Task: estimate the r²SCAN result for C substituting for Si at the Σ5 (310)[001] symmetric tilt grain boundary in fluorite CoSi2 (1.12 solute atoms per nm²) (remark: a lower structure may exist).
Answer: shortest C-Co distance 1.89 Å, shortest C-Si distance 2.07 Å, Bader charge of the C solute -1.29 e and expansion normal to the boundary, relative to the clean one -0.06 Å